Within r2SCAN ΔSCF, an N atom (bonded to 4 Ti at 1.94 to 2.29 Å and 1 La at 2.40 Å; bonded to the added La; 0.3 Å into the electrode from the electrode's outer plane) at La on Ti's site (0.6 Å outside the electrode's outer plane) in a stack of m-ZrO2(010) with TiN(001) top and bottom electrodes and 5.5 additional O atoms per nm² (remark: atoms' shifts narrowly missed their lab check; one small model of the interface) is found to have a N 1s core-level shift relative to the same atom in the defect-free structure of -0.44 eV.

the reaction O3* → O2* + O* on Ru(10-15) precovered with 2.4 Me-amd per nm² (1.69 nm² cell, Me-amd: N,N'-dimethylacetamidinate) was studied in rev-vdW-DF2 (remark: this method missed its lab check on clean surfaces' barriers; no saddle, as the path falls straight to the products; a reactant or product has no intact minimum), where its maximum energy along the proposed reaction path, relative to the gas-phase reactant equals -3.72 eV.